First-principles data

At the HSE06 ΔSCF level, a Si atom (bonded to 4 C at 1.74 to 1.90 Å; 2.8 Å from the defect's centre; 3.7 Å into the 4H-SiC from the interface at the Si face (0001) of 4H-SiC) at a Si vacancy (charge +1; spin moment 1 μB; 5.8 Å into the 4H-SiC from the interface at the Si face (0001) of 4H-SiC) in a stack of SiO2 on the basal planes of 4H-SiC (remark: atoms' shifts narrowly missed their lab check; one small model of the interface; the mean of any spin-split line; atoms move off their sites; the frozen core made Si's shifts 12% too large in test molecules) shows a Si 2p core-level shift relative to the mean binding energy inside defect-free 4H-SiC of -0.28 eV. At the PBEsol ΔSCF on HSE06 geometries level, a Si atom (bonded to 4 O at 1.62 to 1.65 Å; 3.9 Å from the defect's centre; 2.3 Å into the amorphous SiO2 from the other interface) at interstitial H (charge +1; 5.4 Å into the amorphous SiO2 from the interface) in a stack of Si(001)–SiO2 interface model 2 (remark: atoms' shifts narrowly missed their lab check; one small model of the interface; the frozen core made Si's shifts 12% too large in test molecules; includes this model's interface dipole) shows a Si 2p core-level shift relative to the mean binding energy inside defect-free Si of 4.66 eV, a silicon 2p chemical shift excluding final-state screening, referred to the average photoemission line inside the Si without the defect of 2.58 eV and a Si 2p final-state shift, referenced to the mean peak position in the interior of the pristine Si of 2.08 eV.